At the rev-vdW-DF2//r²SCAN+rVV10 level, the reaction Al* + 3 F* + 3 SiI4(g) → Al vacancy + AlI3(g) + 3 SiFI3(g) at a top Al atom (originally bonded to 4 F and 2 O) on AlOF in amorphous form (reconstructed surface, 1.39 nm² cell) (remark: r2SCAN+rVV10 missed its lab check on which materials etch; one site of one small amorphous model) shows a net reaction energy per atom removed of 4.18 eV.

At the PBE0-D3(BJ)//ωB97X-D3(BJ) level, the gas-phase dissociative ionization e⁻ + SnMe(OMe)2 → Sn(OMe)2 + CH3⁺ + 2 e⁻ (remark: not checked against measurements) shows a thermochemical reaction threshold ΔE(0 K) of 10.81 eV.

At the scalar-relativistic ωB97M-V level, the osmium–lead neutral-atom pair in isolation (head-on impact, CM-frame energies, lowest electronic state obtained) (remark: not checked against measurements) shows a minimum approach distance at an energy of 300 eV of 1.042 Å, a minimum approach distance at an energy of 1000 eV of 0.792 Å and a minimum approach distance at an energy of 3000 eV of 0.596 Å.

According to HSE06-D3(BJ) on r²SCAN+rVV10 geometries, one H2O molecule on free-standing monolayer h-BN with a ten-atom hole (two fused rings) whose 8 rim atoms each carry one H (the relaxed defect's two sides differ, and one is called the upper) (remark: r2SCAN+rVV10 missed its lab check on the few such cases measured; the molecule can also react with the sheet; partly strain, at r2SCAN+rVV10's lattice constant; only a gas that has settled in a well meets a barrier) has a transition-state energy E$_{TS}$ for crossing the membrane, relative to the free gas of -0.169 eV.

According to r²SCAN, an O atom (bonded to 1 In, 1 Ga and 1 Zn; 3.45 Å from the defect) at interstitial H (charge -1; as a hydroxyl; nearest metals Ga at 2.4 Å, Ga at 2.5 Å, Zn at 2.5 Å, Zn at 3.2 Å and In at 3.4 Å) in amorphous InGaZnO4 of low density (4.75 g/cm³) (remark: such values missed their lab check; a learned potential made the glass; metals trap two of the electrons, and in HSE06 such forms are almost never as stable as charge +1; includes a lasting rearrangement of the glass) has a ¹⁷O quadrupolar coupling constant C_Q of 4.36 MHz and a quadrupole asymmetry parameter η of 0.27.

At the HSE level, a complex of the aluminum vacancy and a chlorine-on-oxygen substitution (V$_\text{Al}$–Cl$_\text{O}$) in alpha-aluminum oxide (charge -1, spin 1/2, about C1 symmetry, nucleus: Al with 6 O at 1.76 to 2.08 Å, 1.95 Å from the atom with the most spin) shows a ²⁷Al quadrupolar coupling constant of -5.54 MHz, a η of 0.62, a Voronoi spin population of the atom of -0.006 electrons, a s-orbital spin population in the atom's PAW sphere of -0.002 electrons, a spin-up minus spin-down p occupation in the atom's PAW sphere of -0.003 electrons and a d contribution to the site's PAW-sphere spin magnetisation of -0.001 electrons.

At the CCSD(T)//ωB97X-D3(BJ) level, the GaHF + Cl⁺ + 2e⁻ channel in the electron ionization of gas-phase GaHFCl (remark: not checked against measurements) shows a thermochemical reaction threshold ΔE(0 K) of 17.27 eV.

According to scalar-relativistic r²SCAN, the chlorine–yttrium neutral-atom pair in isolation (lowest electronic state found, unrestricted calculation) has an expectation value of the S² operator with the atoms 0.2 Å apart of 0.00, an expectation value of the S² operator with the atoms 0.25 Å apart of 0.00, an expectation value of the S² operator with the atoms 0.3 Å apart of 0.00, an expectation value of the S² operator with the atoms 0.35 Å apart of 0.00, an expectation value of the S² operator with the atoms 0.4 Å apart of 2.00 and an expectation value of the S² operator with the atoms 0.45 Å apart of 0.00.

At the harmonic transition-state theory on optB88-vdW//rev-vdW-DF2 level, the loss of one H atom from adsorbed CH$_2$CO to the Ru(10$\bar{1}$1) surface, leaving CHCO* and H* (remark: the same calculation in rev-vdW-DF2 missed its lab check on barriers) shows a log10 of the forward rate constant in s⁻¹ at 200 °C of 7.9, a log10 of the forward rate constant in s⁻¹ at 300 °C of 8.9, a log10 of the forward rate constant in s⁻¹ at 400 °C of 9.5, a 300 °C reverse rate constant per site at unit coverages, log10(k/s⁻¹) of 6.6 and a log10 of the reactive uptake coefficient per gas-surface collision at T = 300 °C of 0.0.

At the LDA on r²SCAN+rVV10 geometries level, a vacuum-separated HfO$_2$ (100) slab containing 6 cation layers and constructed from the monoclinic structure (space group P21/c) (H$_2$O coverage of 3 per 27 Å² on each side) (remark: not checked against measurements; some molecules are loosely bound and turn easily; sensitive to the arrangement of H) shows an unsigned vacuum potential jump ΔV$_{vac}$ between opposite faces of 1.26 eV.

According to r²SCAN+rVV10, a ferroelectric Pca2_1 Hf$_{0.5}$Zr$_{0.5}$O$_2$(001) film sandwiched between Ti-terminated TiN(111) electrodes under short-circuit conditions (8 cation planes thick, ordered alloy, rock-salt TiN strained to fit the film, abrupt single-domain model, polarization counted from cubic fluorite, with 1/6 O added for each outermost cation at its top interface, polarized toward the top interface, planes counted from the interface that the polarization points away from) (remark: not checked against measurements) has a Bader charge averaged over the cations in cation plane 1 of 2.20 e, a Bader charge averaged over the cations in cation plane 2 of 2.67 e, a Bader charge averaged over the cations in cation plane 3 of 2.67 e, a Bader charge averaged over the cations in cation plane 4 of 2.67 e, a Bader charge averaged over the cations in cation plane 5 of 2.67 e and a Bader charge averaged over the cations in cation plane 6 of 2.64 e.

At the r²SCAN level, an H atom (neighbours In at 1.84 Å (which has 5 O), Ga at 1.87 Å (4 O); nearest O at 2.43 and 2.47 Å; H at 2.16 Å) at an O vacancy holding two H (charge 0; as two H on metals; the missing O was bonded to 3 In and 1 Zn; nearest metals Zn at 2.1 Å, In at 2.2 Å, In at 2.3 Å, In at 2.5 Å and Zn at 3.1 Å) in non-crystalline In–Ga–Zn oxide with [In]:[Ga]:[Zn] = 4:2:3 (remark: such values missed their lab check, which had only other elements; a learned potential made the glass; the sign means little, as η is near 1) shows a ²H quadrupole coupling constant C_Q of 0.033 MHz and a quadrupole asymmetry parameter η of 0.90.

According to LDA on r²SCAN+rVV10 geometries, a free-standing (111) slab of polar orthorhombic (Pca21) ZrO$_2$ with 5 cation layers (P$_s$ along c, 2 × (OH⁻ on the + face, H⁺ on the − face) adsorbed per cell of area 46 Å²) (remark: not checked against measurements; sensitive to the arrangement of H) has a vacuum level difference between the polar faces (positive minus negative) of 0.02 eV.

According to GGA-PBEsol, the Σ39 (752)[-111] symmetric tilt grain boundary in fcc Ir (remark: the same calculation in r2SCAN missed its lab check) has a grain boundary energy of 1.994 J/m2.

At the harmonic transition-state theory on optB88-vdW//rev-vdW-DF2 level, the reaction SiH2I2* → SiH2I* + I* on Si-terminated ZrSi2(021) (axes c < a < b) (remark: the same calculation in rev-vdW-DF2 missed its lab check on barriers) shows a log10 of the forward rate constant in s⁻¹ at 200 °C of 11.7, a log10 of the forward rate constant in s⁻¹ at 300 °C of 11.8, a log10 of the forward rate constant in s⁻¹ at 400 °C of 11.8, a 300 °C reverse rate constant per site at unit coverages, log10(k/s⁻¹) of -2.8 and a log10 of the reactive uptake coefficient per gas-surface collision at T = 300 °C of 0.0.

According to PBE0-D3(BJ)//ωB97X-D3(BJ), the gas-phase dissociative ionization e⁻ + Te(vinyl)2 → Te(vinyl) + C2H3⁺ + 2 e⁻ (remark: not checked against measurements) has a thermochemical reaction threshold ΔE(0 K) of 11.28 eV.

According to ωB97X-D3(BJ), gaseous Ta(NEt)I3⁻ (doublet, anion of: (ethylimido)triiodotantalum) has a charge on the Ta atom from Hirshfeld population analysis (HPA) of 0.30 e, a Hirshfeld charge on the ethylimido ligand of -0.36 e, a minimum Hirshfeld charge on a single I atom of -0.33 e, a most positive Hirshfeld charge on a single I atom of -0.28 e, a Hirshfeld spin density on Ta of 0.80 and a Hirshfeld spin population on the ethylimido ligand of -0.02.

At the rev-vdW-DF2 level, Al(dmap)(CH3) adsorbed on Al/Ni-terminated NiAl(110) (dmap: 1-dimethylamino-2-propoxide) (remark: this method missed its lab check) shows a formation energy w.r.t. Al(s) + CH$_4$(g) + H$_2$O(g) + NH$_3$(g) + H$_2$(g) of 1.89 eV.

According to RPBE, ruthenium monosilicide (RuSi) (Pm$\bar{3}$m, cubic) (under uniaxial tension along [110], all other stress components relaxed) (remark: past the first instability in r2SCAN) has a true stress at 22.5% tensile strain of 28.7 GPa, a true stress at 25% tensile strain of 28.7 GPa, a true stress at 27.5% tensile strain of 28.4 GPa and a true stress at 30% tensile strain of 27.9 GPa.

At the transition-state theory on r²SCAN+rVV10 level, RuO4 adsorbed on a full inhibitor layer of butylamine (bound by BuNH2 → C4H10N* + ½ H2; 5.6 per nm²), less one molecule per cell, on bare (100) face of TiN (1.78 nm² periodic slab, gas held at 10 Pa) (remark: not checked against measurements; the adsorbed precursor has a lower state, perhaps behind a barrier; with estimated vibrations) shows a base-10 logarithm of the equilibrium fractional coverage of the intact adsorbate at 250 °C, without reactions of 0.0.

According to ωB97M-V//r²SCAN+rVV10, SiH(NMe2)3 adsorbed on β-Si3N4(0001) with 6.0 F and 6.0 NH per nm² (coverage 0.67 per nm², intact) (remark: not checked against measurements) has a binding energy to the surface (negative if bound) of -0.77 eV.

At the r²SCAN level, a magnesium-on-aluminum substitution (Mg$_\text{Al}$) in aluminum nitride (AlN) (lowest-energy configuration for each charge state) (remark: not checked against measurements) shows an algebraically smallest eigenvalue of P$_{ij}$, the elastic dipole tensor, in the 0 charge state (positive if the crystal expands) of 0.9 eV, an intermediate principal elastic dipole component, charge 0 (sign convention: positive = expansive) of 9.4 eV and a highest principal component of the elastic dipole tensor, P$_{max}$ (charge state 0, positive for expansion of the host) of 9.4 eV.

According to r²SCAN, Co on Ga's site in wurtzite GaN (P63mc) (net spin 4 μB at charge 0 and 3 μB at charge -1) (remark: such barriers missed their lab check, and real ones can be far lower) has a height of the crossing point above the initial-state minimum in the configuration coordinate diagram, electron capture at q = 0 of 0.30 eV, a Marcus-theory energy barrier to electron capture, initial charge 0 of 0.28 eV, a classical barrier for hole capture at charge state -1 (configuration-coordinate diagram) of 0.44 eV and an E$_b$ (Marcus), hole capture, q = -1 of 0.42 eV.

At the r²SCAN molecular dynamics level, the recoil ejection of N from the surface of bare cubic TaN(100) (outermost N atom with 5 N-Ta bonds to the surface, 7.99 eV recoil along the outward surface normal, 0.77 nm² cell, 0 K, single trajectory) shows a potential energy change ΔV at 5.21 fs along the trajectory of 0.69 eV, a potential energy change ΔV at 10.87 fs along the trajectory of 2.44 eV, a potential energy change ΔV at 16.46 fs along the trajectory of 4.35 eV, a potential energy change ΔV at 25.55 fs along the trajectory of 6.16 eV, a potential energy change ΔV at 38.98 fs along the trajectory of 7.00 eV and a potential energy change ΔV at 55.73 fs along the trajectory of 7.24 eV.

At the r²SCAN level, an O atom (bonded to 4 In; 2.69 Å from the defect) at an O vacancy (charge +2; the missing O was bonded to 4 In; nearest metals In at 2.2 Å, In at 2.4 Å, In at 2.4 Å, In at 2.7 Å and In at 4.0 Å) in amorphous form of In$_2$O$_3$ (remark: not checked against measurements; a learned potential made the glass; without the cell's charged background, about 0.2 eV higher per unit of positive charge; with the core hole its sign may differ) shows an initial-state ΔBE(O 1s) vs. the O mean in the defect-free film of 0.53 eV and a ΔE$_B$(O 1s, initial state) with respect to the same site in the defect-free cell of 0.26 eV.

According to r²SCAN+rVV10, the band of the O-H stretch of OH bonded to Si (2 modes per cell) at the reacting site before the step O-H* + SiCl4 → O-SiCl3* + HCl on amorphous SiO$_2$ slab bearing 4.1 OH per square nanometer of surface (cell area 1.5 nm²) (remark: such values missed their lab check in r2SCAN+rVV10; one small patch, and a learned potential made the glass) has a harmonic freq. (intensity-weighted avg.) of 3842 cm^-1, a Morse-estimated fundamental ν$_{01}$ of 3657 cm^-1 and a ν̃_harm with H replaced by ²H of 2798 cm^-1.

At the r²SCAN+rVV10 with PBEsol's Born charges and ε∞ level, rutile-type TiO$_2$ with 1 Sn substituted for Ti per 8 formula units ((110) film clamped to the lattice of RuO2, space group C2/m, the ideal rutile cell's axes a ≤ b, single domain at 0 K and fixed strain) (remark: this method missed its lab check; a very soft mode makes the permittivity uncertain normal to the film; functionals disagree on whether it's polar; undoped rutile TiO2 comes out much too soft) shows a minimum principal static relative permittivity of 233, an intermediate principal value of the static permittivity tensor of 327 and a static relative permittivity ε$_r$ (maximum principal value) of 1350.

According to LAK with a full core hole on r²SCAN geometries, an O atom (neighbours Ga at 1.86 Å (which has 4 O), In at 2.08 Å (5 O), In at 2.09 Å (5 O)) in amorphous In-Ga-Zn oxide (In:Ga:Zn = 1:1:2) (defect-free, quenched sample 3, 1 eV broadening, energy scale calibrated to ZnO's measured peak) (remark: not checked against measurements; a learned potential made the glass) has an oxygen K-shell absorption cross-section σ at the spectrum's only peak of 1.21 Mb.

At the PBE0-D3(BJ)//ωB97X-D3(BJ) level, the gas-phase dissociative electron attachment e⁻ + Ir(hfac)(C2H4) → Ir(C2H4) + hfac⁻ (hfac: hexafluoroacetylacetonato) (remark: not checked against measurements) shows a thermochemical reaction threshold ΔE(0 K) of -0.01 eV.

At the r²SCAN+rVV10 level, Al_5 on unpassivated Ge(100) p(2×2) (buckled-dimer reconstruction) (remark: this method missed its lab check; reactions weren't searched for, so a lower one may exist) shows an energy of the surface-bond-breaking configuration relative to the lowest-energy intact configuration of -0.29 eV.

According to rev-vdW-DF2, CuH adsorbed on Al-terminated theta-CuAl$_2$(001) has a nearest-neighbour distance from adsorbate Cu to surface Cu of 2.42 Å, a shortest Cu-Al distance (adsorbate Cu, surface Al) of 2.46 Å, a shortest H-Al distance (adsorbate H, surface Al) of 1.80 Å and an adsorbate Cu–H bond length of 1.65 Å.

At the ωB97M-V//ωB97X-D3(BJ) level, gaseous 1,3-C4H6 (name: 1,3-butadiene) shows a change in cation energy upon geometry optimization from the neutral structure of -0.20 eV.